{"compound": "N occupying the oxygen site in amorphous 1:3:2 In-Ga-Zn oxide", "system": "site mean", "method": "HSE06 hybrid DFT", "remark": "a learned potential made the glass; not checked against measurements, and a related check on crystals missed; a single hole may be bound too weakly", "transition level below conduction band (+1/0) [eV]": 1.15, "transition level below conduction band (0/-1) [eV]": 1.16, "transition level above valence band (+1/0) [eV]": 1.67, "transition level above valence band (0/-1) [eV]": 1.65}
{"compound": "γ-brass Ir2Zn11", "method": "r2SCAN+rVV10//rev-vdW-DF2", "remark": "not checked against measurements", "formation energy [eV per atom]": -0.2}
{"compound": "a Ge vacancy near the interface of SiO2 on relaxed Si0.75Ge0.25(001)", "system": "7.9 Å into the Si0.75Ge0.25 from interface 1, at a site bonded to 1 Ge + 3 Si", "method": "HISS", "remark": "one site in one model; one charge is only metastable; the same calculation in HSE06 missed its lab check", "transition level above valence band of Si0.75Ge0.25 (+2/+1) [eV]": -0.22}
{"compound": "the transition state in the aqueous cleavage of the Si-H bond of Si(SiH3)3-H (a cluster model of silicon) by F⁻", "system": "3 further explicit waters, etchant at 1 mol/L, direct path with no adduct; at this point: Si-F forms, Si-H breaks and H transfer", "method": "ωB97M-V/SMD//B3LYP-D4", "Si-H Wiberg bond order (bond to the leaving group)": 0.07, "intrinsic atomic orbital charge on the central Si [e]": 0.49, "intrinsic atomic orbital charge on the leaving H [e]": -0.16, "Si-F Wiberg bond order (forming bond)": 0.54}
{"compound": "gaseous triethylantimony (SbEt3)", "system": "C atom (bonded to 3 H and C; one of 3 alike), isolated molecule", "method": "HSE06 ΔSCF on r2SCAN+rVV10 geometries", "remark": "its lab check passed, but lacked some of these elements", "core-level C 1s binding energy (from the vacuum level, calibrated to one measured line) [eV]": 290.40, "core-level C 1s binding-energy shift (relative to C bonded to 4 H in gaseous CH4) [eV]": -0.45}
{"compound": "dissociation of adsorbed SiH2I into adsorbed SiHI and H on the Co/Si-terminated CoSi(100) surface", "method": "harmonic transition-state theory on r2SCAN+rVV10//rev-vdW-DF2", "remark": "the same calculation in rev-vdW-DF2 missed its lab check on barriers; a bond is so stretched that an adsorbate may be little more than its pieces; the slab's lower magnetic state isn't used", "log10 of the backward rate constant in s⁻¹ (300 °C, per site at unit coverages)": 12.8}
{"compound": "alpha-Al2O3", "space_group": "R-3c", "system": "As on Al's site, charge -3, spin 1/2, about C1 symmetry, nucleus: Al with 6 O at 1.85 to 2.02 Å, 2.67 Å from the atom with the most spin", "method": "PBEsol on HSE06 geometries", "remark": "this charge is never the stable one; the sign means little, as η is near 1", "quadrupole coupling eQVzz/h of ²⁷Al [MHz]": 3.50}
{"compound": "amorphous oxide with a metal composition of In:Ga:Zn = 3:1:2", "system": "O atom (bonded to 3 In and 1 Zn; 2.76 Å from the defect) at interstitial H (charge -1; as H on metal; nearest metals In at 1.7 Å, Ga at 1.9 Å, Zn at 2.9 Å, Ga at 3.0 Å and Ga at 3.2 Å)", "method": "r2SCAN meta-GGA", "remark": "not checked against measurements; a learned potential made the glass; usually not the lowest form at this charge; without the cell's charged background, about 0.2 eV higher per unit of positive charge; with the core hole its sign may differ", "initial-state O 1s binding-energy shift (relative to its element's mean in the defect-free film) [eV]": -0.20, "initial-state O 1s binding-energy shift (relative to the same atom without the defect) [eV]": -0.30}
{"compound": "aqueous cleavage of the Si-N bond of Si(NH2)2F-NHSiH3 (a cluster model of silicon nitride) by water (helped by NH4⁺)", "system": "3 additional explicit water molecules, 1 M etchant, associative mechanism", "method": "PBE0-D3(BJ)/SMD//B3LYP-D4", "remark": "this method missed its lab check; ωB97M-V's Si-N barriers are far below those from measured etch rates", "Gibbs energy barrier at 25 °C (largest rise from the reactants or any minimum reached first) [kJ/mol]": 41.6, "log10 of the Eyring rate per bond in s⁻¹ (25 °C, 1 mol/L of etchant)": 5.5}
{"compound": "O-deficient site (V_O) with added H close to the a-HfO2/a-In3GaZn2O8 interface", "system": "0.5 Å into the a-In3GaZn2O8 from interface 2", "method": "r2SCAN meta-GGA", "remark": "one site in one model; the passivant doesn't stay bonded at the defect; this method missed its lab check", "O-H bond length (charge state +3) [Å]": 0.997, "harmonic O-H stretch wavenumber (charge state +3) [cm-1]": 3067, "anharmonic O-H stretch wavenumber (charge state +3) [cm-1]": 2645, "harmonic O-D stretch wavenumber (charge state +3) [cm-1]": 2233, "anharmonic O-D stretch wavenumber (charge state +3) [cm-1]": 2017}
{"compound": "Co in bcc Nb at the Σ = 3 symmetric tilt boundary, GB plane (111), rotation axis [1-10]", "system": "most energetically favourable site, 1 impurity atom per 0.76 nm²", "method": "r2SCAN meta-GGA", "remark": "a lower structure of the clean boundary exists", "shortest Co-Nb distance from the solute [Å]": 2.42, "Bader charge of the Co solute [e]": -1.20, "Hirshfeld magnetic moment of the Co solute [μB]": 1.03, "Voronoi volume of the Co solute [Å³]": 15.1}
{"compound": "indium zinc oxide (amorphous, 2 In per 1 Zn)", "system": "O atom (neighbours In at 2.10 Å (which has 6 O), In at 2.18 Å (6 O), In at 2.23 Å (6 O); 2.8 Å from the defect) at an O vacancy (charge +1; the missing O was bonded to 3 In; nearest metals In at 2.0 Å, In at 2.1 Å, In at 2.9 Å, In at 3.2 Å and In at 3.7 Å)", "method": "r2SCAN meta-GGA", "remark": "not checked against measurements; a learned potential made the glass; it may ionize in a larger cell; this form is never the stable one in HSE06", "isotropic ¹⁷O hyperfine coupling [MHz]": -61.5, "principal ¹⁷O hyperfine value (smallest in size) [MHz]": -55.5, "principal ¹⁷O hyperfine value (middle in size) [MHz]": -56.2, "principal ¹⁷O hyperfine value (largest in size) [MHz]": -72.8}